With r2SCAN, we obtain for sodium bismuth sulfide (NaBiS₂) [C2/c] an average volume per atom of 24.1 Å3/atom.

With r2SCAN+rVV10, we obtain for the (511) surface of RbVCl6 [C2/c] a γ_surf of 0.32 J/m^2.

Calculations on ordered Hf₀.₅Ti₁.₅B₂C [R3m] with r2SCAN yield an average volume per atom of 9.6 Å3/atom.

With r2SCAN, we obtain for Hf₄ZrN₆ [Cmcm] an average volume per atom of 11.9 Å3/atom.